* LiO(0001) [P63/mmc] on a CuInO2(11-20) [R-3m] substrate: r²SCAN+rVV10 ideal work of separation 1.28 J/m^2, shortest film–substrate distance 1.80 Å, potential step due to the interface dipole -1.98 eV
* CdS(111)B [F-43m] on an Al2O3(0001) [R-3c] substrate, fit 2: r²SCAN+rVV10 ideal work of separation 1.10 J/m^2, shortest film–substrate distance 2.19 Å, potential step due to the interface dipole -0.723 eV
* InVO4(001) [Cmcm] on a RbH(110) [Fm-3m] substrate, fit 2: r²SCAN+rVV10 ideal work of separation 1.75 J/m^2, shortest film–substrate distance 1.72 Å, potential step due to the interface dipole 1.81 eV
* NbTe2(20-1) [C2/m] on a Ta2O5(100) [C2/c] substrate: r²SCAN+rVV10 (remark: this method failed a lab check: work of separation) ideal work of separation 0.334 J/m^2
* Ni2In3(01-11) [P-3m1] on a Ca4Bi2O(001) [I4/mmm] substrate: r²SCAN+rVV10 (remark: this method failed a lab check: work of separation) ideal work of separation 0.939 J/m^2
* MgO(100) [Fm-3m] on a Mg2Si(110) [Fm-3m] substrate: r²SCAN+rVV10 ideal work of separation 0.505 J/m^2, shortest film–substrate distance 2.08 Å, potential step due to the interface dipole -1.32 eV
* P2/c ZnWO4(010) on I41/a ZrGeO4(001): r²SCAN+rVV10 ideal work of separation 1.77 J/m^2, shortest film–substrate distance 2.10 Å, potential step due to the interface dipole -0.417 eV
* Cu(110) [Fm-3m] on a CuBSe2(110) [I-42d] substrate: r²SCAN+rVV10 (remark: this method failed a lab check: work of separation) ideal work of separation 1.27 J/m^2